{"compound": "4H-RuBaO3", "space_group": "P63/mmc", "system": "Cs-for-Ba substitution (site 1 of 2), 1-in-8 replacement", "method": "r²SCAN", "lattice constant a [Å]": 5.766, "lattice constant c [Å]": 9.468, "mean distance from the doped site to its 12 nearest neighbours [Å]": 2.950, "change in volume per atom [%]": 0.969}
{"compound": "Pt3Rh", "space_group": "R-3m", "method": "r²SCAN", "lattice constant a [Å]": 2.764, "lattice constant c [Å]": 27.06, "density [g/cm³]": 19.15, "mean distance to the nearest neighbour [Å]": 2.726, "shortest distance between two atoms [Å]": 2.714}
{"compound": "scheelite-type ScVO4", "space_group": "I41/a", "system": "Nb substituting for V, 1 in 8", "method": "r²SCAN", "lattice constant a [Å]": 4.877, "lattice constant c [Å]": 10.60, "mean distance from the doped site to its 4 nearest neighbours [Å]": 1.864, "change in volume per atom [%]": 0.857}
{"compound": "PdTe4", "space_group": "Pmna", "system": "Se substituting for Te (4-fold site), 1 in 32", "method": "r2SCAN+D3(BJ)", "lattice constant a [Å]": 7.316, "lattice constant b [Å]": 7.007, "lattice constant c [Å]": 5.422, "mean distance from the doped site to its 4 nearest neighbours [Å]": 2.727, "change in volume per atom [%]": -0.658}
{"compound": "TiNi", "space_group": "Pnma", "method": "r²SCAN", "lattice constant a [Å]": 5.164, "lattice constant b [Å]": 4.063, "lattice constant c [Å]": 5.094, "density [g/cm³]": 6.622, "mean distance to the nearest neighbour [Å]": 2.485, "shortest distance between two atoms [Å]": 2.485, "experiment": "TiNi (high-temperature phase, Pm-3m): density 6.45 g/cm³ (Nitinol, near-equiatomic)"}
{"compound": "BiAuNa2", "space_group": "Cmcm", "system": "Sn-for-Bi substitution, 1-in-8 replacement", "method": "r²SCAN", "lattice constant a [Å]": 9.486, "lattice constant b [Å]": 7.540, "lattice constant c [Å]": 5.927, "mean distance from the doped site to its 2 nearest neighbours [Å]": 2.698, "change in volume per atom [%]": -0.559}
{"compound": "Sr3SeF3", "space_group": "R-3", "system": "O substituting for F, 1 in 12", "method": "r²SCAN", "lattice constant a [Å]": 7.249, "lattice constant c [Å]": 21.32, "mean distance from the doped site to its 4 nearest neighbours [Å]": 2.400, "change in volume per atom [%]": 0.156}
{"compound": "Ag6Pt5", "system": "(100)-cut slab, around 9 Å thick, {211} surface in the parent cubic setting", "method": "PBEsol", "lattice constant a [Å]": 2.781, "lattice constant b [Å]": 6.875, "mean distance to the nearest neighbour [Å]": 2.728, "height between the outermost atoms [Å]": 8.017}